At the r²SCAN+rVV10 level, Hf0.5Zr0.5O2 in the tetragonal P42/nmc structure with Al replacing 6.25% of the cations, charge-balanced by vacancies on 1.56% of the O sites (Hf15Zr15Al2O63 SQS supercell, one configuration, matched to the polar phase's (001) plane at -1% biaxial strain, own lowest-energy orientation) shows an ECN(Al) of 4.0, a d_mean(Al), bond length of 1.810 angstrom, an ECN(Hf) of 6.2, a d_mean(Hf), bond length of 2.111 angstrom, an ECN(Zr) of 6.7 and a d_mean(Zr), bond length of 2.145 angstrom.